HgAsO₃ (P3̄1m), (202̄1) facet / r²SCAN+rVV10 (remark: perhaps lowered by a distortion) / specific surface energy 0.71 J/m2
PaSc3OsPt3Sb4 (R3m), (11-20) surface / r2SCAN meta-GGA / specific surface energy 1.52 J/m2
ZnWN₂ (P3m1), (112̄0) facet / r2SCAN meta-GGA / specific surface energy 2.40 J/m2
CaBi₂O₆ (P3̄1m), (0001) facet / r2SCAN meta-GGA (remark: perhaps lowered by a distortion) / specific surface energy 1.41 J/m2
Li₄AsN₃ (Ibca), (112) facet / r2SCAN meta-GGA / specific surface energy 1.10 J/m2
Fe3Sc2GaO9 (P-3c1), (11-20) surface / r²SCAN+U / specific surface energy 1.18 J/m2
TlPb2BiSe4 (P4/mmm), (210) surface / r²SCAN+rVV10 / specific surface energy 0.35 J/m2
LiTi2Te4 (R-3m), (01-12) surface / r²SCAN+rVV10 / specific surface energy 0.44 J/m2
ZnGaAsPo (P3m1), (112̄0) facet / r2SCAN meta-GGA / specific surface energy 0.27 J/m2
MnFe₂O₄ (Imma), (001) facet / r²SCAN+U / specific surface energy 1.03 J/m2
Fe₂ZnAl₃ (I4₁22), (101) facet / r2SCAN meta-GGA / specific surface energy 1.80 J/m2
GaAl₂V₃O₁₂ (I4̄), (100) facet / r2SCAN meta-GGA (remark: perhaps lowered by a distortion) / specific surface energy 0.88 J/m2